1. trigonal WMoTeSe₂S (No. 156): r2SCAN+rVV10 Fermi-level DOS including spin-orbit effects 0.08 per eV per atom
2. KCuZrTeSe2 (Cmcm): HSE06 theoretical minimum direct band gap 0.43 eV, bandgap calculated with spin–orbit coupling (SOC) 0.33 eV, theoretical minimum direct band gap with spin-orbit coupling 0.33 eV